First-principles data

Formula, Symmetry, Case, Method, Remark, Result
reaction [TiF5(OH)]²⁻ + HF ⇌ [TiF6]²⁻ + H2O in aqueous solution, -, -, PBE0-D3(BJ)/SMD//B3LYP-D4 with no outer waters, "not checked against measurements, and ωB97M-V/SMD's mean absolute error on binding constants is 8.1 log units", log Keq at 25 °C 11.0
monoclinic (P21/c) HfO2 with uncompensated vacancies on 1.56% of the O sites, -, "clamped to the polar phase's (001) plane at 0% biaxial strain, in its own lowest orientation, Hf32O63 cell", PBEsol, not checked against measurements, smallest pseudocubic lattice constant 5.017 Å; intermediate axis length of the pseudocubic unit cell 5.227 Å; pseudocubic long-axis length 5.248 Å
amorphous SiO2 with 4.1 OH per nm², -, "C atom (in C3H8ClOSi; bonded to 2 H and 2 C) of the adsorbed product of the step O-Si(nPr)Cl2* + H2O → O-Si(nPr)Cl(OH)* + HCl (earlier: Si(nPr)Cl3 binds at O-H and loses Cl as HCl), coverage 0.69 per nm²", r²SCAN ΔSCF on r²SCAN+rVV10 geometries, "not checked against measurements; one small patch, and a learned potential made the glass; the surface is metastable, as it has a lower form; the product may have lower forms", core-level C 1s binding-energy shift (relative to C bonded to 2 H and 2 C in gaseous Si(nPr)Cl3) -0.68 eV; initial-state part of the C 1s shift (relative to C bonded to 2 H and 2 C in gaseous Si(nPr)Cl3) -0.13 eV; final-state (screening) part of the C 1s shift (relative to C bonded to 2 H and 2 C in gaseous Si(nPr)Cl3) -0.55 eV
a free-standing (101) film of 12 cation layers cut from polar orthorhombic (Pca21) Hf0.5Zr0.5O2, -, "polar axis c, Hf and Zr in alternate planes, with 3 H2O taken up on each face and 1 × (H⁺ taken off on the positive face and H⁺ added on the negative face) per 37 Å² cell", r²SCAN+rVV10, not checked against measurements, mean cation–O bond length for 3-coordinate O on the negatively polarized surface 2.12 Å; ⟨q_Bader⟩ of O bound to 3 cations at the P− face -1.32 e; ⟨d(M–OH)⟩ for OH bound to 1 cation on the P− face 2.11 Å; mean Bader charge on OH bonded to 1 cation at the negative polar face -0.70 e; average cation–OH bond length for 2-fold coordinated OH on the negative polar surface 2.19 Å; mean Bader charge on OH bonded to 2 cations at the negative polar face -0.70 e
monoclinic (P21/c) HfO2 with Ti on 12.5% of the cation sites, -, "clamped to the polar phase's (111) plane at 0% biaxial strain, in its own lowest orientation, one quasi-random Hf28Ti4O64 cell", r²SCAN+rVV10, the monoclinic phase is strongly distorted, effective coordination number around Ti 5.4; mean Ti bond length 1.968 Å; effective coordination number around Hf 6.2; mean Hf bond length 2.107 Å; effective coordination number around O 3.1; mean O bond length 2.089 Å
"Er-doped layered hexagonal GaN (25% of cation sites, layers held flat)", -, "relaxed lattice parameters and positions (zero stress), one Ga36Er12N48 SQS, no configurational averaging", r²SCAN+rVV10, not checked against measurements, a-axis lattice parameter 3.470 Å; c-axis lattice constant 4.738 Å
bare Si(001)-2×1, -, "band of the Ge-H stretch of GeH bonded to three Si (one mode per cell) at the reacting site after the step AsH3(g) → AsH2* + H* (at neighbouring atoms of two dimers in one row (bare Ge and bare Ge)), cell area 2.4 nm²", rev-vdW-DF2, not checked against measurements; the product may have lower forms, infrared band strength per cell for out-of-plane polarisation 15 km/mol
the aqueous cleavage of the Si-Si bond of SiH(OH)-SiH2 in the ring SiH(OH)(SiH2)3 (a cluster model of amorphous silicon) by OH⁻, -, "3 further explicit waters, etchant at 1 mol/L, associative path", LC-ωPBE-D3(BJ)/SMD//B3LYP-D4, this method missed its lab check, Gibbs free energy barrier at 25 °C (largest rise from the reactants or any preceding minimum) 50.9 kJ/mol; log10 of the Eyring rate constant per bond (s⁻¹) at 25 °C and 1 M etchant 3.9
the fifth transition state in the aqueous cleavage of the Si-N bond of Si(NH2)F2-NH2 (a cluster model of silicon nitride) by water (helped by H3PO4), -, "3 further explicit waters, etchant at 1 mol/L, associative path; at this point: Si-O breaks", B3LYP-D4/C-PCM, -, internuclear distance of the scissile Si–N bond to the leaving group 1.899 Å; imaginary frequency magnitude 81 cm⁻¹
the reaction Pt(CH3)3(Cp)* → Pt(CH3)2(Cp)* + CH3* on Si-terminated PtSi(011) (axes b < a < c), -, -, harmonic transition-state theory on optB88-vdW//rev-vdW-DF2, the same calculation in rev-vdW-DF2 missed its lab check on barriers, "log10 of the forward rate coefficient in s⁻¹ at 200 °C 8.8; log10 of the forward rate coefficient in s⁻¹ at 300 °C 9.4; log10 of the forward rate coefficient in s⁻¹ at 400 °C 9.8; log10(k_rev/s⁻¹) at 300 °C, per site at unit coverages -15.0; log10 γ at 300 °C, γ = reaction probability per gas-surface collision -1.0"
C, Fd-3m, "O on C's site next to a vacancy of C, charge -2, spin 1, about Cs symmetry, nucleus: C with 4 C at 1.53 to 1.55 Å, 2.43 Å from the atom with the most spin", HSE06, -, smallest-magnitude principal component of the carbon-13 HFC tensor 12.9 MHz; A(¹³C) principal value (second largest in magnitude) 13.0 MHz; largest-magnitude principal value of the ¹³C hyperfine tensor 18.7 MHz; core contribution to A_iso(¹³C) -1.70 MHz
"thermal ALD of NbSi2 on Si-terminated NbSi2(10-12) using NbCl5, SiCl4 and H2 in sequence", -, "doses: 10 Pa for 2 s then 100 Pa for 10 s then 100 Pa for 10 s, with 5 s purges", a mean-field microkinetic model on r²SCAN+rVV10//rev-vdW-DF2 (worse than guessing on published processes), "this model missed its lab check; some by-products' volatility is assumed; saturation is unsure, as dense layers rebuild the surface; no growth of NbSi2, with solid Nb3Cl8 favoured; that may be false, as this functional puts deposition too far uphill", net Nb gain per ALD cycle at a substrate temperature of 100 °C 0.00 atoms/nm²; net Si gain per ALD cycle at a substrate temperature of 100 °C 0.00 atoms/nm²
ZnO (P63mc) with In on 6.25% of the Zn sites (2.6×10²¹ cm⁻³), -, "periodic array of neutral dopants, at the undoped r2SCAN lattice, no spin-orbit coupling", TASK on r²SCAN geometries, not checked against measurements, "Fermi level position above the CBM (pristine host, same electron density, compensating jellium) 1.741 eV"
the reaction Al(N(CH3)2)2(Cp)* → Al(N(CH3)2)2* + (Cp)* on Al/Ir-terminated IrAl(110), -, -, rev-vdW-DF2, this method puts whole depositions too far uphill, reaction energy with each species adsorbed separately -0.43 eV
"HfO2(-111) (monoclinic, clean surface)", -, surface Hf atom (bonded to 7 O; 1.4 Å below the surface's top heavy atom; one of 3 alike), PBEsol ΔSCF on r²SCAN+rVV10 geometries, "its lab check passed, but had no case like this; its calibration, in a metal, may not carry over; less sure for a transition metal in a compound", "Hf 4f7/2 core ionization energy (vacuum-level reference, calibrated using one measured peak) 21.02 eV"
gaseous RhClBr, -, name: bromochlororhodium, B2GP-PLYP-D3(BJ)//ωB97X-D3(BJ), -, electronic energy of the S = 1/2 state relative to the S = 3/2 state 0.32 eV